First-principles data

bare Ru(0001), reaction [C8H19O3P]* + Ru(tmm)(CO)3 → [C8H19O3P]Ru(tmm)(CO)2* + CO (Ru(tmm)(CO)3 = tricarbonyl(trimethylenemethane)ruthenium) at a full inhibitor layer of octylphosphonic acid (bound by OctPO3H2 → PC8H18O3* + ½ H2; 5.7 per nm²), 1.57 nm² cell, gas at 10 Pa; transition-state theory on rev-vdW-DF2//r²SCAN+rVV10 (remark: not checked against measurements; a structure isn't fully relaxed; an inhibitor lifts off the surface, over an unknown barrier; from a constrained structure, not a true saddle; the final products' energy is unknown; with estimated vibrations); base-10 logarithm of the per-site net rate in s⁻¹ at 150 °C, assuming no competing reactions: -40.7; base-10 logarithm of the per-site net rate in s⁻¹ at 250 °C, assuming no competing reactions: -33.1; base-10 logarithm of the per-site net rate in s⁻¹ at 350 °C, assuming no competing reactions: -28.0
Si0.5Ge0.5(100)-(2×1), with one H on each dimer atom, reaction Ge-H* + SiH3Cl → Ge-Cl* + SiH4, 1.22 nm² cell, gas at 10 Pa; transition-state theory on r²SCAN+rVV10 (remark: this method missed its lab check on sticking probabilities; one random arrangement of the alloy); activation energy of the reaction from the adsorbed state, from the local Arrhenius slope at 250 °C: 1.57 eV; log10 of the pre-exponential factor for the reaction from the adsorbed state in s⁻¹ at 250 °C: 12.4; base-10 logarithm of the unimolecular rate constant from the adsorbed state in s⁻¹ at 250 °C: -2.7; log10(k_−1/s⁻¹) for the reverse step at 250 °C: -1.6; log10 of the reaction probability at 250 °C: -16.4
bare (111) face of copper, reaction Ru(tmm)(CO)3 → Ru(CO)3* + tmm* (Ru(tmm)(CO)3 = tricarbonyl(trimethylenemethane)ruthenium) at a full inhibitor layer of isopropanol (bound by iPrOH → C3H7O* + ½ H2; 3.4 per nm²), less one molecule per cell,, A = 1.48 nm² per cell; rev-vdW-DF2//r²SCAN+rVV10 (remark: not checked against measurements; the inhibitors move aside, over an unknown barrier); adsorbed-product state energy with respect to the isolated reactants: -0.11 eV
amorphous HfO₂ with 6.7 OH/nm², reaction O-H* + Hf(NMe2)4 → O-Hf(NMe2)3* + HNMe2 (Hf(NMe2)4 = tetrakis(dimethylamido)hafnium) at a full inhibitor layer of dichlorodimethylsilane (bound by SiMe2Cl2 + H* → SiC2H6Cl* + HCl; 3.3 per nm²), A = 1.19 nm² per cell; optB88-vdW//r²SCAN+rVV10 (remark: not checked against measurements; a surface atom is drawn up, over an unknown barrier; one patch of a glass that a learned potential made); adsorbed-product state energy with respect to the isolated reactants: 0.46 eV; ΔE_rxn (separated reactants → separated products): 0.92 eV
hydroxylated wurtzite ZnO(0001) (5.6 bridging OH/nm²), reaction MoO2Cl2 → MoO2Cl* + Cl* at a full inhibitor layer of aniline (bound by aniline + OH* → C6H6N* + H2O; 4.9 per nm²), less one molecule per cell,, A = 1.44 nm² per cell; optB88-vdW//r²SCAN+rVV10 (remark: not checked against measurements; in the adsorbed product the ligand only bridges to the surface; other bonds change too; the polar slab has an unscreened field); adsorbed-product state energy with respect to the isolated reactants: -1.45 eV
bare (110) face of molybdenum, reaction MoO2Cl2 → MoO2Cl* + Cl* at a full inhibitor layer of (dimethylamino)dimethyl(3,3,3-trifluoropropyl)silane (bound by SiMe2(C2H4CF3)(NMe2) → SiC7H15NF3* + ½ H2; 2.0 per nm²), less one molecule per cell,, A = 1.54 nm² per cell; rev-vdW-DF2//r²SCAN+rVV10 (remark: not checked against measurements); adsorbed-product state energy with respect to the isolated reactants: -4.83 eV
Si(110):H with one Si–H bond per top-layer atom, reaction MoOCl4 → MoOCl3* + Cl* (opening one of the surface's Si-Si bonds), 1.25 nm² periodic slab, gas held at 10 Pa; transition-state theory on r²SCAN+rVV10 (remark: this method missed its lab check on sticking probabilities; a higher saddle may lie on the way; a spin crossing wasn't calculated; an approximate top, which may be no true saddle; an electron probably moves on adsorption; its electronic state is in doubt); log10 of the pre-exponential factor for the reaction from the adsorbed state in s⁻¹ at 250 °C: 12.6; base-10 logarithm of the unimolecular rate constant from the adsorbed state in s⁻¹ at 250 °C: -3.6
clean CoSi₂(111) terminated by a Si-Co-Si trilayer, reaction MoO2Cl2 → MoO2Cl* + Cl* at a full inhibitor layer of (dimethylamino)trimethylsilane (bound by SiMe3(NMe2) → SiC5H14N* + H*; 2.7 per nm²), A = 1.10 nm² per cell; rev-vdW-DF2//r²SCAN+rVV10 (remark: not checked against measurements; the inhibitors move aside, over an unknown barrier; the top may be a constrained point on the way into the layer); TS energy relative to separated reactants: 0.17 eV; change in transition-state energy on inhibition, inhibited minus uninhibited, most favourable site on each surface: 2.72 eV
amorphous TiO2 with 4.1 OH per nm², carrying the product of O-H* + Ru(acac)3 → O-Ru(acac)2* + Hacac, H2 adsorbed, 1.46 nm² cell; HSE06-D3(BJ)//r²SCAN+rVV10 (remark: not checked against measurements; one patch of a glass that a learned potential made; the precursor's own reaction is doubtful); adsorption energy of the intact molecule, negative when bound: -0.14 eV
TiN (100), bare, reaction RuO4 → RuO3* + O* at a full inhibitor layer of methanesulfonic acid (bound by MeSO3H → CH3SO3* + ½ H2; 5.6 per nm²), less one molecule per cell,, 1.78 nm² periodic slab, gas held at 10 Pa; transition-state theory on optB88-vdW//r²SCAN+rVV10 (remark: not checked against measurements; a higher saddle may lie on the way; no saddle was found; the product can fall back, so it assumes a further step that takes 1 s; the products lie above the transition state; with estimated vibrations); base-10 logarithm of the per-site net rate in s⁻¹ at 150 °C, assuming no competing reactions: -17.9; base-10 logarithm of the per-site net rate in s⁻¹ at 250 °C, assuming no competing reactions: -14.5; base-10 logarithm of the per-site net rate in s⁻¹ at 350 °C, assuming no competing reactions: -12.2
amorphous Al2O3 with 7.2 F per nm², bis(ethylcyclopentadienyl)ruthenium adsorbed on a full inhibitor layer of (dimethylamino)trimethylsilane (bound by SiMe3(NMe2) → SiMe3(NMe2)*; 0.9 per nm²), 1.11 nm² cell; rev-vdW-DF2//r²SCAN+rVV10 (remark: not checked against measurements; crowded by its periodic images; one patch of a glass that a learned potential made; the slab has a lower form); adsorption energy of the intact molecule, negative when bound: -0.99 eV
disordered RuO2 layer on Ru(0001), with 3.8 OH per nm² (a model of ruthenium's native oxide), reaction O-H* + Hf(NEtMe)4 → O-Hf(NEtMe)3* + HNEtMe (Hf(NEtMe)4 = tetrakis(ethylmethylamido)hafnium), 1.57 nm² cell, gas at 10 Pa; transition-state theory on rev-vdW-DF2//r²SCAN+rVV10 (remark: this method missed its lab check on sticking probabilities; a lower path may exist; a lower, reacted state exists; a structure isn't fully relaxed; assumes that the by-product leaves before the product settles; its electronic state is in doubt; one patch of a glass that a learned potential made; with estimated vibrations); log10(k_−1/s⁻¹) for the reverse step at 250 °C: 7.8
bare W(110), reaction Hf(MeCp)2Me(OMe) → Hf(MeCp)2(OMe)* + Me* (Hf(MeCp)2Me(OMe) = methoxo(methyl)bis(methylcyclopentadienyl)hafnium) at a full inhibitor layer of butanethiol (bound by BuSH → C4H9S* + ½ H2; 6.1 per nm²), less one molecule per cell,, 1.48 nm² cell, gas at 10 Pa; transition-state theory on optB88-vdW//r²SCAN+rVV10 (remark: not checked against measurements; from a constrained structure, not a true saddle; the reference layer relaxed to a lower form; with estimated vibrations); base-10 logarithm of the unimolecular rate constant from the adsorbed state in s⁻¹ at 250 °C: -44.3
amorphous MoO3 with 4.1 OH per nm² (a model of molybdenum's native oxide), carrying the product of O-H* + Ru(EtCp)(NC4H4) → O-Ru(EtCp)* + pyrrole, reaction Ru(EtCp)* + H2 → RuH(EtCp)* + H* (with that H on an atom that held the fragment), 1.46 nm² periodic slab, gas held at 10 Pa; transition-state theory on HSE06-D3(BJ)//r²SCAN+rVV10 (remark: not checked against measurements; from a constrained structure, not a true saddle; one patch of a glass that a learned potential made; the precursor's own reaction is doubtful; with estimated vibrations); activation energy of the reaction from the adsorbed state, from the local Arrhenius slope at 250 °C: 0.75 eV; base-10 logarithm of the unimolecular rate constant from the adsorbed state in s⁻¹ at 250 °C: 3.7; log10(k_−1/s⁻¹) for the reverse step at 250 °C: 1.8; log10(r_fwd / s⁻¹) per site at 250 °C, reverse reaction neglected: -3.3
wurtzite CoO(0001) with 5.7 bridging OH per nm² (a model of cobalt's native oxide), carrying the product of Ru(tmm)(CO)3 → C7H5O3Ru* + H* (by C-H scission, and then H2O leaves to the gas, taking the surface's OH with it), reaction Ru(CO)3(C4H5)* + H2 → Ru(CO)2(C4H5)(H2)* + CO, 1.40 nm² cell, gas at 10 Pa; transition-state theory on rev-vdW-DF2//r²SCAN+rVV10 (remark: not checked against measurements; a lower path may exist; the precursor's own reaction is doubtful; this method nearly closes the oxide's gap); base-10 logarithm of the per-site net rate in s⁻¹ at 150 °C, assuming no competing reactions: -13.3; base-10 logarithm of the per-site net rate in s⁻¹ at 250 °C, assuming no competing reactions: -10.2; base-10 logarithm of the per-site net rate in s⁻¹ at 350 °C, assuming no competing reactions: -8.0; base-10 logarithm of the per-site net rate in s⁻¹ at 450 °C, assuming no competing reactions: -6.5
bare (111) face of platinum, (2,4-dimethylpentadienyl)(ethylcyclopentadienyl)ruthenium adsorbed, A = 1.07 nm² per cell; transition-state theory on r²SCAN+rVV10 (remark: its electronic state is in doubt; the adsorbed molecule has a nearly broken bond); Arrhenius desorption activation energy of the intact molecule at 250 °C: 3.26 eV; log10 of the pre-exponential factor for molecular desorption in s⁻¹ at 250 °C: 20.3; log10(k_des/s⁻¹) for molecular desorption at 150 °C: -18.6; log10(k_des/s⁻¹) for molecular desorption at 250 °C: -11.1; log10(k_des/s⁻¹) for molecular desorption at 350 °C: -6.1; log10(k_des/s⁻¹) for molecular desorption at 450 °C: -2.5
amorphous InGaZnO4 with 6.9 OH per nm², tricarbonyl(trimethylenemethane)ruthenium adsorbed on a full inhibitor layer of aniline (bound by aniline + OH* → C6H6N* + H2O; 4.3 per nm²), less one molecule per cell,, 1.16 nm² cell, gas at 10 Pa; transition-state theory on rev-vdW-DF2//r²SCAN+rVV10 (remark: not checked against measurements; one patch of a glass that a learned potential made; the slab has a lower form; with estimated vibrations); log10 θ_eq of the intact molecule at 250 °C, neglecting reactions: -9.0
hydroxylated monoclinic ZrO2(-111), with 4.5 bridging OH per nm², carrying the product of O-H* + MoO2(acac)2 → O-MoO2(acac)* + Hacac, H2 adsorbed, A = 1.33 nm² per cell; r²SCAN+rVV10; closest approach of the molecule's H to any surface Zr atom: 2.57 Å; net Bader charge of the adsorbed molecule: 0.01 e
β-Si3N4(0001) with 6.0 OH and 6.0 NH per nm², carrying the product of O-H* + Ru(cymene)(chd) → O-Ru(cymene)(chd·H)*, reaction Ru(cymene)(chd·H)* + H2 → RuH(cymene)* + chd·H2, 1.50 nm² cell; rev-vdW-DF2//r²SCAN+rVV10 (remark: not checked against measurements; a lower path may exist; the saddle may be that of another motion; the slab has a lower form); activation energy E_a referenced to the adsorbed state: 0.69 eV; TS energy relative to separated reactants: 0.60 eV
hydroxylated hexagonal La₂O₃(0001) slab with a surface OH concentration of 10.0 nm⁻², tetrakis(dimethylamido)hafnium adsorbed on a full inhibitor layer of butanethiol (bound by BuSH + OH* → C4H9S* + H2O; 5.8 per nm²), less one molecule per cell,, 1.20 nm² periodic slab, gas held at 10 Pa; transition-state theory on rev-vdW-DF2//r²SCAN+rVV10 (remark: not checked against measurements; the slab has a lower form; the surface has many forms, and lower ones may exist; with estimated vibrations); log10 θ_eq of the intact molecule at 250 °C, neglecting reactions: -10.1
model SiOCH surface (methylated a-SiO₂, 2.8 Si-CH₃ and 1.4 OH per nm²) bearing O-WCl₄* formed from O-H* and WCl₅ with release of HCl, reaction WCl4* + H2 → WHCl3* + HCl, A = 1.45 nm² per cell; r²SCAN+rVV10 (remark: one patch of a glass that a learned potential made; the reference surface relaxed to a lower form; the slab may have a lower form); Bader charge on the reacting W atom in the transition state: 2.33 e; Bader charge on the reacting Cl atom in the transition state: -0.42 e
TiC (100), bare, reaction [C4H9S]* + Hf(NMe2)4 → NMe2* + [C4H9S]Hf(NMe2)3 (Hf(NMe2)4 = tetrakis(dimethylamido)hafnium) at a full inhibitor layer of butanethiol (bound by BuSH → C4H9S* + H*; 2.5 per nm²), less one molecule per cell,, 1.21 nm² periodic slab, gas held at 10 Pa; transition-state theory on optB88-vdW//r²SCAN+rVV10 (remark: not checked against measurements; from a constrained structure, not a true saddle; with estimated vibrations); log10(k_−1/s⁻¹) for the reverse step at 250 °C: 10.2; log10 of the reaction probability at 250 °C: -9.7
bare (111) face of iridium, reaction Ru(EtCp)2 → Ru(EtCp)* + EtCp* (Ru(EtCp)2 = bis(ethylcyclopentadienyl)ruthenium) at a full inhibitor layer of aniline (bound by aniline → aniline*; 1.3 per nm²), less one molecule per cell,, A = 1.59 nm² per cell; rev-vdW-DF2//r²SCAN+rVV10 (remark: not checked against measurements; from a constrained structure, not a true saddle); TS energy relative to separated reactants: -1.68 eV; change in transition-state energy on inhibition, inhibited minus uninhibited, most favourable site on each surface: 0.24 eV